Simulation summary

product complex of the gas-phase ligand exchange Ni(CH2CHCH2)Cp + SiH3N(CH3)2 → Ni(N(CH3)2)Cp + SiH3CH2CHCH2, S = 0 by PBE0-D3(BJ)//ωB97X-D3(BJ) (remark: not checked against measurements) → enthalpy at 298 K relative to the separated reactants 52.1 kJ/mol
wurtzite AlN (P63mc), B on Al's site next to O on N's site, charge +1, atom: B with 3 N at 1.53 Å, part of the defect by HSE06 ΔSCF on r²SCAN geometries (remark: such values missed their lab check, which had only other elements) → core-level B 1s binding-energy shift (relative to B on Al's site at charge 0) 0.75 eV
α-cristobalite SiO2(101) slab bearing 4.9 single silanols (≡Si-OH) per square nanometer of surface, band of the bend of OH bonded to Si (the 3rd highest in wavenumber of 3 such; one mode per cell) at the reacting site after the step O-SiH2I* + H2O → O-SiH2(OH)* + HI (earlier: SiH2I2 binds at O-H and loses I as HI), in-plane cell area of 1.6 nm² by r²SCAN+rVV10 (remark: such values missed their lab check in r2SCAN+rVV10; the product may have lower forms) → harmonic wavenumber 912 cm-1, harmonic wavenumber with D in place of H 662 cm-1
the aqueous reaction H13FSi9 (SMILES F[Si]12[SiH2][SiH]3[SiH2][SiH]([SiH2][SiH]1[SiH2]3)[SiH2]2) + H2O → H15FOSi9 (SMILES O[Si]1(F)[SiH2][SiH]2[SiH2][SiH2][SiH2][SiH]([SiH2]2)[SiH2]1), undissociated molecules at 1 mol/L in pure water, no explicit solvent by LC-ωPBE-D3(BJ)/SMD//B3LYP-D4 (remark: checked against only a few measurements) → Gibbs energy of reaction at 25 °C -65.5 kJ/mol
hexagonal lanthanum sesquioxide (#164), vacancy-assisted diffusion of substitutional C on O sites, path: the lowest for long-range travel within one plane, charge 0 by HSE06 (remark: a rival form or path lies close; not checked against measurements) → lowest principal value of the saddle's elastic dipole less the ground state's orientation average (positive if it expands the crystal) -8.8 eV, middle principal value of the saddle's elastic dipole less the ground state's orientation average (positive if it expands the crystal) 0.1 eV, highest principal value of the saddle's elastic dipole less the ground state's orientation average (positive if it expands the crystal) 2.4 eV
fourth intermediate in the aqueous cleavage of the Si-N bond of Si(CH3)(NH2)2-NHSiH3 (a cluster model of SiCN) by HF, 3 further explicit waters, etchant at 1 mol/L, associative path; at this point: adduct by ωB97M-V/SMD//B3LYP-D4 → Si-N Wiberg bond order (bond to the leaving group) 0.64, intrinsic atomic orbital charge on the central Si 1.68 e, intrinsic atomic orbital charge on the leaving N -1.19 e
amorphous InGaZnO4, O atom (bonded to 2 Ga and 1 Zn at 1.84 to 1.95 Å), defect-free, quenched sample 6 by r²SCAN with semicore states (remark: such values missed their lab check; a learned potential made the glass) → quadrupole coupling C_Q of ¹⁷O 3.75 MHz
dissociative electron attachment to gas-phase C2H3Cl yielding Cl⁻ and C2H3, parent molecule: chloroethylene by ωB97M-V//ωB97X-D3(BJ) (remark: not checked against measurements) → thermochemical threshold energy at 0 K 0.48 eV
near-interface N-Si2 dangling bond in the Si3N4/Si(111) system, depth in a-Si3N4 = 0.8 Å, relative to interface 1 by HISS (remark: one site in one model; the glass itself may hold the carrier; the same calculation in HSE06 missed its lab check) → transition level above valence band of Si (0/-1) 0.29 eV
Si(111) with one H on each top Si atom, etch step (*Si)SiHF2 + HF(g) → *SiH + SiHF3(g) (HF breaking the last Si-Si back bond), surface area of 1.15 nm² per cell by RPBE//r²SCAN+rVV10 (remark: r2SCAN+rVV10 missed its lab check on barriers) → activation barrier (from the adsorbed state) 1.52 eV, transition-state energy (relative to the separated reactants) 1.47 eV, reverse barrier (from the adsorbed products) 2.81 eV
(Mg + W)-doped rutile TiO2 (8-f.u. cell, Ti sites substituted with 1 Mg and 1 W), stress-free P1 structure, lowest-energy arrangement identified by DD-PBE0 on r²SCAN+rVV10 geometries (remark: not checked against measurements) → theoretical band gap 3.3 eV
Pca2₁ Hf0.5Zr0.5O2 with 3.12% Mg on cation sites, compensated by vacancies on 1.56% of O sites, (111) layer strained biaxially by +2%, random alloy modelled by a single Zr16Hf15MgO63 SQS, no domain walls, long axis as 1 and polarization direction as 3, fluorite taken as the nonpolar reference by PBEsol (remark: not checked against measurements) → elastic constant C11 280 GPa, elastic constant C22 357 GPa, elastic constant C33 361 GPa, elastic constant C23 112 GPa, elastic constant C13 79 GPa, elastic constant C12 101 GPa
bare MgO(100), ligand transfer O* + SO2Cl2 → O-SO2Cl* + Cl*, which hands Cl to a top Mg atom (originally bonded to 5 O), 1.41 nm² cell by RPBE//r²SCAN+rVV10 (remark: not checked against measurements; the ligand ends on another atom) → reaction energy (from the separated reactants to the product) -0.49 eV
2H-tungsten(IV) selenide (#194), Au(i) defect by HSE06 (remark: a lower state may be missing; spin-orbit coupling matters here, and is left out; less sure for a partly filled d or f shell; a charge may not be stable; this method missed its lab check) → transition level above valence band (+1/0) 1.21 eV, transition level below conduction band (+1/0) 0.30 eV, transition level above valence band (0/-1) 1.28 eV, transition level below conduction band (0/-1) 0.23 eV
α-aluminum(III) oxide, N(O)–V(Al) center, charge -3, spin 1/2, about C1 symmetry, nucleus: Al with 1 N at 1.83 Å and 5 O at 1.86 to 1.99 Å, 1.83 Å from the atom with the most spin by HSE06 → quadrupole coupling eQVzz/h of ²⁷Al -11.2 MHz, field-gradient asymmetry η 0.15, net spin on the atom (in its Voronoi cell) 0.003 electrons, net s spin on the atom (in its PAW sphere) -0.004 electrons, net p spin on the atom (in its PAW sphere) -0.003 electrons, net d spin on the atom (in its PAW sphere) 0.004 electrons
m-hafnium(IV) oxide, As(O) defect, O site type: 4 × Hf at mean 2.20 Å, spin polarization 1 μB at q = +4 and 0 μB at q = +3 by r2SCAN (remark: it has rearranged away from the named sites; one charge is never the lowest (negative U); such energies were too low in their lab check) → vertical emission energy if radiative (electron capture at charge +4) 2.90 eV, vertical photoionization energy (electron release from charge +3) 4.58 eV